Task: estimate the r2SCAN result for Sc_{Ti} in tetragonal perovskite BaTiO₃ (remark: the perfect host is probably unstable at 0 K).
Answer: Bader charge of the Sc atom (defect charge +1) 2.08 e and Bader charge of the Sc atom (defect charge -1) 2.07 e